Computed values

With transition-state theory on HSE06-D3(BJ)//r²SCAN+rVV10, we obtain for bis(2,4-dimethylpentadienyl)ruthenium adsorbed on amorphous Al2O3 with 7.2×10¹⁴ OH/cm² (A = 2.22 nm² per cell) (remark: not checked against measurements; one patch of a glass that a learned potential made; the slab has a lower form) an Arrhenius E_des for intact molecular desorption at 250 °C of 1.17 eV, a log10(k_des/s⁻¹) for molecular desorption at 150 °C of 3.9, a log10(k_des/s⁻¹) for molecular desorption at 250 °C of 6.6, a log10(k_des/s⁻¹) for molecular desorption at 350 °C of 8.4 and a log10(k_des/s⁻¹) for molecular desorption at 450 °C of 9.6.

Calculations on the reaction MoCl5 → MoCl5* (in which the surface's Si-Si bond parts) on NH2/H-terminated Si(100)-(2×1) (one of each per dimer, all NH2 on the same side of the dimer row) (10 Pa gas pressure, 1.18 nm² cell) with transition-state theory on r²SCAN+rVV10 (remark: this method missed its lab check on sticking probabilities; includes a rearrangement of the surface; the adsorbed molecule has a nearly broken bond; with estimated vibrations) yield a lg(A/s⁻¹) for the forward reaction of the adsorbed reactant, T = 250 °C of 11.9 and a log10 of the surface reaction rate constant relative to the adsorbed state, k in s⁻¹, T = 250 °C of -3.5.

With r²SCAN+rVV10, we obtain for the reaction [C4H9S]* + AlMe2(OiPr) → Me* + [C4H9S]AlMe(OiPr) (AlMe2(OiPr) = isopropoxodimethylaluminium) at a full inhibitor layer of butanethiol (bound by BuSH → C4H9S* + ½ H2; 6.1 per nm²) on W (110), bare (A = 1.48 nm² per cell) (remark: not checked against measurements; an inhibitor lifts off the surface, over an unknown barrier; from a constrained structure, not a true saddle) an E_TS − E(separated reactants) of 3.01 eV and a transition-state energy relative to the adsorbed state of 3.38 eV.

Calculations on the reaction C2H2N3* + H2 → triazole + H* at a full inhibitor layer of 1,2,4-triazole (bound by triazole → C2H2N3* + ½ H2; 5.4 per nm²) on Cu (111), bare (A = 1.48 nm² per cell) with rev-vdW-DF2//r²SCAN+rVV10 (remark: r2SCAN+rVV10 missed its lab check on layers' densities and losses) yield an adsorbed-product state energy with respect to the isolated reactants of -0.06 eV, a ΔE_r for non-interacting reactants going to non-interacting products of 0.38 eV and a product desorption energy of 0.44 eV.

Calculations on the reaction O-H* + MoCl5 → O-MoCl4* + HCl at a full inhibitor layer of (dimethylamino)dimethyl(3,3,3-trifluoropropyl)silane (bound by SiMe2(C2H4CF3)(NMe2) + H* → SiC5H10F3* + C2H7N; 2.1 per nm²), less one molecule per cell, on amorphous SiO2 with 4.1 OH per nm² (1.45 nm² cell) with optB88-vdW//r²SCAN+rVV10 (remark: not checked against measurements; one patch of a glass that a learned potential made; the slab has a lower form) yield an E_TS − E(separated reactants) of -0.21 eV, a transition-state energy relative to the adsorbed state of 0.83 eV, a TS energy on the inhibited surface relative to that on the uninhibited surface, each at its best site of 0.41 eV, an adsorbed-product state energy with respect to the isolated reactants of -0.63 eV and a ΔE_r for non-interacting reactants going to non-interacting products of -0.53 eV.

Calculations on the reaction [C4H9S]* + MoCl5 → Cl* + [C4H9S]MoCl4 at a full inhibitor layer of butanethiol (bound by BuSH + OH* → C4H9S* + H2O; 5.7 per nm²) on OH-terminated wz-CoO(0001), 5.7 bridge-bonded OH per nm², a model for cobalt's native oxide (10 Pa gas pressure, 1.40 nm² cell) with transition-state theory on HSE06-D3(BJ)//r²SCAN+rVV10 (remark: not checked against measurements; from a constrained structure, not a true saddle; in the adsorbed product the ligand only bridges to the surface; its electronic state is in doubt; other bonds change too; the top may be a constrained point on the way into the layer; with estimated vibrations) yield a log10(k_rev/s⁻¹) at 400 °C of 6.1.

Calculations on the reaction Hf(NMe2)4 → C8H23HfN4* + H* (by C-H scission; Hf(NMe2)4 = tetrakis(dimethylamido)hafnium) at a full inhibitor layer of butanethiol (bound by BuSH → C4H9S* + H*; 4.4 per nm²) on bare Pnma-NiSi(010) (b < a, c) (A = 1.13 nm² per cell) with rev-vdW-DF2//r²SCAN+rVV10 (remark: not checked against measurements; the slab has a lower form) yield an E_TS − E(separated reactants) of 2.04 eV and a TS energy on the inhibited surface relative to that on the uninhibited surface, each at its best site of 3.77 eV.

Calculations on the reaction Hf(NMe2)4 → C8H23HfN4* + H* (by C-H scission; Hf(NMe2)4 = tetrakis(dimethylamido)hafnium) at a full inhibitor layer of butylsilane (bound by SiH3(nBu) → SiC4H10* + H2; 6.3 per nm²) on Ru (0001), bare (A = 1.57 nm² per cell) with optB88-vdW//r²SCAN+rVV10 (remark: not checked against measurements; a surface atom is drawn up, over an unknown barrier; from a constrained structure, not a true saddle; the inhibitors move aside, over an unknown barrier; the reference layer relaxed to a lower form) yield an E_TS − E(separated reactants) of 6.59 eV, a transition-state energy relative to the adsorbed state of 7.46 eV and a TS energy on the inhibited surface relative to that on the uninhibited surface, each at its best site of 9.31 eV.